Computed values

| formula | space group | method | calculated energy band gap [eV] |
|---|---|---|---|
| MnGa2AlSe6 | C2/c | HSE06 | 0.0 |